Calculated properties

Task: estimate the DFT (PBEsol) result for GaIn$_{4}$P$_{5}$ (space group Imm2).
Answer: K$_{0}$ 69 GPa

Task: estimate the DFT-LDA result for BaGaO2F (space group P4/mmm).
Answer: C44 87.73 GPa, Voigt-Reuss-Hill Poisson ratio ν$_{VRH}$ 0.256, polycrystalline longitudinal sound velocity 6.248 km s⁻¹, v$_{t}$ (polycrystal) 3.580 km s⁻¹ and θ$_{D}$ from the mean sound velocity 512.2 K

Q: What does PET-MAD-S 1.6 (machine-learned potential) give for Pd (space group Fm-3m)?
A: The polycrystalline longitudinal sound velocity is 4.369 km s⁻¹, the v$_{t}$ (polycrystal) is 1.819 km s⁻¹ and the θ$_{D}$ from the mean sound velocity is 249.1 K.
In the lab, Pd (Fm-3m) shows a longitudinal speed of sound of 4.68 km/s, a transverse speed of sound of 1900 m/s (fcc) and a Debye temperature of 274 K (fcc).

Task: estimate the RPBE result for CoGeNiSi (space group Pmc2$_{1}$) (remark: doubtful: it includes the strain energy of another functional's geometry).
Answer: E$_{f}$ -0.33 eV/atom